Relaxed structures from a DFT study of the reaction Ru(C6H6)(chd)* + O* → Ru(cyclo[CH2CHCHCHCHCH])(C6H6)* + OH* on Ru(10-15) precovered with 5.9 O per nm²

They can include metastable forms and reference structures, such as a clean host or a free molecule. Learned potentials proposed many of the starting structures, and made any amorphous part.

A slab (O10Ru100), relaxed in rev-vdW-DF2 with the first 50 atoms held:
110
Lattice="14.2115 0 0 -6.4626 11.9131 0 0 0 25" pbc="T T F"
Ru 7.378 0.919 6
Ru 6.086 3.301 6
Ru 4.793 5.684 6
Ru 3.501 8.067 6
Ru 2.208 10.449 6
Ru 0.273 0.148 6.134
Ru -1.02 2.53 6.134
Ru -2.312 4.913 6.134
Ru -3.605 7.296 6.134
Ru -4.897 9.678 6.134
Ru 4.793 1.058 6.803
Ru 3.501 3.441 6.803
Ru 2.208 5.824 6.803
Ru 0.916 8.206 6.803
Ru -0.377 10.589 6.803
Ru 11.899 0.287 6.937
Ru 10.607 2.67 6.937
Ru 9.314 5.053 6.937
Ru 8.022 7.435 6.937
Ru 6.729 9.818 6.937
Ru 2.208 1.198 7.607
Ru 0.916 3.581 7.607
Ru -0.377 5.963 7.607
Ru -1.669 8.346 7.607
Ru -2.962 10.729 7.607
Ru 9.314 0.427 7.741
Ru 8.022 2.81 7.741
Ru 6.729 5.192 7.741
Ru 5.437 7.575 7.741
Ru 4.144 9.957 7.741
Ru -0.377 1.338 8.411
Ru -1.669 3.72 8.411
Ru -2.962 6.103 8.411
Ru -4.254 8.485 8.411
Ru -5.547 10.868 8.411
Ru 6.729 0.567 8.544
Ru 5.437 2.949 8.544
Ru 4.144 5.332 8.544
Ru 2.852 7.714 8.544
Ru 1.559 10.097 8.544
Ru 11.25 1.477 9.214
Ru 9.957 3.86 9.214
Ru 8.665 6.242 9.214
Ru 7.372 8.625 9.214
Ru 6.08 11.008 9.214
Ru 4.144 0.706 9.348
Ru 2.852 3.089 9.348
Ru 1.559 5.471 9.348
Ru 0.267 7.854 9.348
Ru -1.026 10.237 9.348
Ru 8.683 1.614 10.021
Ru 7.381 4.01 10.016
Ru 6.082 6.386 10.012
Ru 4.805 8.781 10.021
Ru 3.478 11.136 9.983
Ru 1.572 0.852 10.13
Ru 0.288 3.241 10.123
Ru -1.012 5.614 10.108
Ru -2.317 8.005 10.121
Ru -3.589 10.369 10.139
Ru 6.072 1.759 10.805
Ru 4.791 4.147 10.801
Ru 3.5 6.516 10.806
Ru 2.197 8.903 10.824
Ru 0.91 11.287 10.805
Ru 13.197 0.991 10.935
Ru 11.863 3.345 10.926
Ru 10.593 5.745 10.92
Ru 9.296 8.126 10.917
Ru 7.988 10.511 10.936
Ru 3.466 1.861 11.602
Ru 0.867 6.654 11.603
Ru -0.402 9.026 11.625
Ru -1.708 11.419 11.64
Ru 9.293 3.497 11.738
Ru 2.174 4.272 11.711
Ru 7.994 5.87 11.742
Ru 10.606 1.174 11.772
Ru 6.711 8.264 11.755
Ru 5.473 10.639 11.774
Ru -0.433 4.458 12.349
Ru -1.662 6.806 12.283
Ru 0.941 2.044 12.357
Ru 6.749 3.643 12.445
Ru -2.905 9.169 12.364
Ru -4.206 11.584 12.366
Ru 7.96 1.294 12.467
Ru 5.406 6.025 12.487
Ru 4.145 8.386 12.452
Ru 2.773 10.755 12.526
Ru 11.2 4.634 13.121
Ru 9.97 6.833 13.116
Ru 8.661 9.331 13.141
Ru 12.577 2.228 13.167
O 4.402 11.642 13.176
Ru 7.432 11.713 13.16
Ru 4.172 3.86 13.308
Ru 2.928 6.145 13.305
Ru 0.321 10.974 13.344
Ru 5.499 1.439 13.351
Ru 1.613 8.591 13.359
O 2.234 4.276 13.756
O -3.885 8.55 13.997
O 0.009 1.556 14.057
O -1.395 4.032 14.07
O -5.114 11.051 14.06
O 4.678 2.641 14.629
O 2.154 7.23 14.622
O 6.144 0.259 14.7
O 0.942 9.752 14.701
